{"formula": "La2Ag2O2TeSe", "sg": "P4mm", "xc": "r2SCAN meta-GGA", "remark": "signs depend on the cell's orientation", "ions' part of the Pockels coefficient (r33) [pm/V]": 0.93, "ions' part of the Pockels coefficient (r13) [pm/V]": -0.17, "ions' part of the Pockels coefficient (r51) [pm/V]": 0.54}
{"formula": "Bi2SeS2", "sg": "No. 71", "xc": "r2SCAN + SOC", "remark": "The undoped crystal's own electrons and holes change the coefficient by 10 μV/K or more up to 10¹⁹ per cm³ at 600 K and up to 10²⁰ at 900 K, and the second set's often at heavier doping and lower temperature too. Those values, of which some even have their sign reversed, hang on the gap, and on giving electrons and holes the same relaxation time. r2SCAN usually makes a gap too narrow. HSE06 gives these bands a gap of 0.41 eV", "undoped Seebeck coefficient (300 K) [μV/K]": 8, "undoped Seebeck coefficient (600 K) [μV/K]": -43, "undoped Seebeck coefficient (900 K) [μV/K]": -69}
{"formula": "Zn3MoN4", "sg": "Pmn21", "xc": "r2SCAN meta-GGA", "band gap's slope at 300 K [meV/K]": -0.41, "band gap's zero point shift [meV]": -247, "band gap's shift at 300 K [meV]": -318, "band gap's change from 0 to 300 K [meV]": -71, "mean electronic permittivity": 7.00}
{"formula": "LiO3", "sg": "No. 44", "xc": "r2SCAN meta-GGA", "highest phonon frequency [cm-1]": 1116, "highest longitudinal phonon frequency at gamma [cm-1]": 1116, "mean phonon frequency [cm-1]": 394, "Debye temperature of the mean phonon frequency [K]": 757, "widest phonon gap [cm-1]": 257, "zero point energy [meV/atom]": 73.4}